First-principles data

The (11$\bar{2}$0) surface of hafnium zirconium niobium nitride Hf$_{2}$ZrNbN$_{3}$ in R3m, no. 160 (4.8 Å slab) was studied in BEEF-vdW, where its DOS near E$_{F}$ (about ±0.2 eV) equals 0.706 states/eV per atom. Within r2SCAN-L, Cd substituting for Pd (5-fold site) in Ba2PtPd3Ga4 in C222 (1 in 9) (remark: doubtful: it includes the strain energy of another functional's geometry) is found to have a substitution energy E$_{sub}$ of 0.89 eV. Zr substituting for Ti in MgTiFe4 in F-43m (1 in 4) was studied in PBEsol+DMFT, where its maximum long-time d-shell magnetic moment in the paramagnetic phase equals 1.235 μB and its largest equal-time local magnetic moment of any d shell equals 2.122 μB. The (110) surface of SrZrPd2 in P4/mmm (4.8 Å film) was studied in PBEsol+DMFT, where its maximum long-time d-shell magnetic moment in the paramagnetic phase equals 0.000 μB, its largest equal-time local magnetic moment of any d shell equals 0.698 μB and its quasiparticle mass renormalisation equals 1.005. intermetallic Ti$_{3}$Ru in P4/mmm, no. 123 was studied in HSE06, where its calculated band gap equals 0.00 eV. Within PBEsol, MgEr2 in I4/mmm is found to have a net magnetic moment μ of 1.50 μB per atom. Within HSE06+D3, a sheet of InGeS3 in P-31m (2 layers) is found to have an average nearest-neighbor distance ⟨d$_{NN}$⟩ of 2.307 Å, a thickness d from the bottommost to the topmost atom of 10.11 Å and an average spacing between neighboring layers of 6.748 Å. The (1 1 0) surface of lead cadmium sulfide Pb$_{4}$CdS$_{5}$ in I4, no. 79 (6.5 Å slab) was studied in r2SCAN+rVV10+SOC, where its ionization potential (IP) equals 4.94 eV. Cr substituting for Ca in CaF2 in Fm-3m (1 in 8) was studied in r2SCAN, where its total spin magnetic moment of the cell equals 4 μB and its largest on-site spin moment equals 3.444 μB. Within TM, a neutral missing La atom (v$_{La}$) in intermetallic LaPt$_{2}$Ag$_{3}$ in P6/mmm, no. 191 (36-atom supercell, referenced to the pure elements) (remark: doubtful: it includes the strain energy of another functional's geometry) is found to have an E$_{f}$ of 5.53 eV. the (1 0 0) α-AuTi surface (6.6 Å slab) was studied in HSE06, where its WF equals 3.71 eV. Within OFR2, Sc3Hf in Pmmn is found to have a formation energy of 0.03 eV/atom. Within HSE06, the (11$\bar{2}$0) intermetallic Ca$_{4}$PdAu$_{2}$Ag surface in R$\bar{3}$m, no. 166 (7.6 Å slab) (remark: doubtful: it includes the strain energy of another functional's geometry) is found to have a surface energy γ of 0.60 J m-2. the strontium tungsten oxide SrWO$_{3}$ in Imma, no. 74 was studied in HSE06 (remark: doubtful: it includes the strain energy of another functional's geometry), where its formation energy equals -2.33 eV/atom. Se substituting for S (site 2 of 2) in La8As3PS4 in R-3m (1 in 8) was studied in PBEsol, where its substitution energy E$_{sub}$ equals 0.41 eV. Within PBEsol, the potassium chromium hydride K$_{3}$CrH$_{6}$ in Fm$\bar{3}$m, no. 225 is found to have a net magnetic moment μ of 0.30 μB per atom. A neutral missing Ni atom (v$_{Ni}$) in Ni$_{2}$LaGeN in C2/c, no. 15 (simulation box of 30 atoms) was studied in HSE12s, where its DOS near E$_{F}$ (about ±0.4 eV) equals 0.376 states/eV per atom. the (10$\bar{1}$0) intermetallic Ti$_{3}$Rh$_{4}$Au surface in R$\bar{3}$m, no. 166 (6.3 Å slab) was studied in r2SCAN, where its average nearest-neighbor distance ⟨d$_{NN}$⟩ equals 2.487 Å, its height difference between the highest and lowest nuclei in the film equals 5.357 Å and its shortest interatomic distance equals 2.293 Å. the (1 0 0) Zn$_{4}$BeSe$_{3}$Te$_{2}$ surface in Imm2, no. 44 (8.1 Å slab) was studied in MS-PBEl (remark: doubtful: it includes the strain energy of another functional's geometry), where its surface energy γ equals 0.23 J m-2. Hf4VGa3 in I4/mcm was studied in HSE06, where its calculated band gap equals 0.00 eV. Sn replacing In (Sn$_{In}$) (site 1 of 4) in indium gallium aluminum antimonide In$_{4}$GaAlSb$_{6}$ in C2, no. 5 (8.33% Sn substitution) was studied in r2SCAN, where its DOS near E$_{F}$ (about ±0.4 eV) equals 0.385 states/eV per atom. Within PET-OMat-S (machine-learned potential), Sb replacing Pt (Sb$_{Pt}$) in CaF2-type Al$_{2}$Pt (substitution level 1/16) is found to have a substitution energy E$_{sub}$ of 2.59 eV. Sc$_{2}$SrS$_{3}$O in Cmc2$_{1}$, no. 36 was studied in HSE06, where its calculated band gap equals 1.88 eV. A neutral missing C atom (v$_{C}$) in Y$_{6}$C$_{2}$N in C2/m, no. 12 (36-atom supercell, referenced to the pure elements) was studied in HSE06 (remark: doubtful: it includes the strain energy of another functional's geometry), where its E$_{f}$ equals 1.82 eV.